Computed values

Calculations on V10Ge6C (space group P-31m) with DFT-r2SCAN yield a formation energy of -0.48 eV/atom.

Calculations on PbRb2S4Zn2 (space group C2/m, monoclinic) with r²SCAN+rVV10 yield a formation energy of -1.05 eV/atom.

Calculations on AgSO4 (space group I-4) with DFT-r2SCAN yield a formation energy of -0.99 eV/atom.

With DFT-r2SCAN, we obtain for CuTaZn2 (space group P4/mmm, tetragonal) a formation energy of -0.08 eV/atom.